Simulation summary

## one Sc_Si substitutional defect at 0.3 Å depth under the C49-TiSi2(021) surface with Si termination, a<c<b cell choice
BEEF-vdW on rescaled rev-vdW-DF2 geometries results
remark: the same calculation in rev-vdW-DF2 missed its lab check on pure metals; the real surface would probably be partly covered by its own adatoms
substitutional formation energy E_form (Sc supplied by solid scandium, Si removed to solid silicon): -0.32 eV
ΔE_seg (this site minus the equivalent site at 5.1 Å depth): -1.69 eV